Simulation summary

[DFT (r2SCAN)] orthorhombic Y2Pt (Pnma): C44 = 25.6 GPa, C55 = 14.3 GPa, C66 = 32.0 GPa
[DFT (r2SCAN)] rhombohedral CaBiO3 (R-3): rigidity modulus = 44.5 GPa, modulus of elasticity = 116 GPa, ν = 0.31, density = 6.54 g/cc, bulk modulus of elasticity = 94.9 GPa, A_U = 0.28
[DFT (r2SCAN)] tetragonal Ca5Pd2Ga (I4/mcm): V_zz(Pd) = -7.13 ×10²¹ V/m², asymmetry parameter η of the Pd EFG tensor = 0.04, absolute value of eQV_zz/h at the palladium nucleus = 114 MHz, max. NQR freq. (Pd) = 34.1 MHz, V_zz(Ga) = 0.68 ×10²¹ V/m², asymmetry parameter η of the Ga EFG tensor = 0.00
[DFT (r2SCAN)] rhombohedral Sr2Pt6AlP (R-3m) (remark: metallic, and in good metals electrons carry most of the heat): Pugh ratio (K/G) = 4.39, compressional wave velocity = 3.74 km s⁻¹, shear wave velocity = 1.56 km s⁻¹, average sound velocity = 1.77 km s⁻¹, Debye temperature T_D = 193 K, amorphous limit of the lattice thermal conductivity = 0.51 W m⁻¹ K⁻¹
[r2SCAN+U] SrVF5 (P21/c): rigidity modulus = 30.7 GPa, modulus of elasticity = 79.5 GPa, ν = 0.29, density = 4.14 g/cc, bulk modulus of elasticity = 64.3 GPa, A_U = 0.51
[DFT (r2SCAN)] orthorhombic CoAl3 (Pnma): ΔE_f = -0.3 eV per atom [experiment: CoAl3 (phase not stated): formation enthalpy -36.4 kcal/mol (298 K)]
[r2SCAN+U] Mn3CrO8 (P63mc): mean atomic volume = 10 Å³/atom
[DFT (r2SCAN)] hexagonal Sc3ZnGa3Ge2 (P-62m): V_zz(Sc) = 1.22 ×10²¹ V/m², asymmetry parameter η of the Sc EFG tensor = 0.12, absolute value of eQV_zz/h at the scandium nucleus = 6.49 MHz, max. NQR freq. (Sc) = 1.39 MHz, V_zz(Zn) = -1.91 ×10²¹ V/m², asymmetry parameter η of the Zn EFG tensor = 0.00